r2SCAN+rVV10 predicts that one CO molecule in amorphous SiO2 of ordinary density, built by bond switching (at one cell's bottleneck, in a ring of 8 Si and 8 O atoms, centred 2.41 Å from the nearest atom of the undisturbed glass, closest contact C to O 2.49 Å, at the transition state) (remark: the glass is a bond-switching model) has a QTAIM charge of the molecule of -0.04 e, an intramolecular bond distance of 1.139 angstrom, a maximum displacement d_max of any glass atom of 0.29 angstrom and a glass deformation energy E_def of 0.23 eV.